In2Ga2AlP5 (R3m), -1.2% biaxial strain in the (0001) plane / GFN1-xTB (tight binding) / elastic strain energy: 2.923 meV atom⁻¹ / mean in-plane normal stress in the tension-positive convention: -1.678 GPa
Ti4CN3 (C2/m, #12), +2.25% isotropic strain within the (001) plane / GFN1-xTB (tight binding) / elastic strain energy: 12.28 meV atom⁻¹ / mean in-plane normal stress in the tension-positive convention: 8.396 GPa
magnesium cadmium zinc oxide (MgCdZnO3) (P3m1, #156), (0001) plane strained biaxially by +1%, remaining dimensions unchanged / r2SCAN / elastic strain energy: 2.085 meV atom⁻¹ / mean in-plane normal stress in the tension-positive convention: 2.475 GPa
SiO2 (Pna21, #33), -1.5% isotropic strain within the (001) plane / non-SCC DFTB (tight binding) / elastic strain energy: 1.057 meV atom⁻¹ / mean in-plane normal stress in the tension-positive convention: -0.816 GPa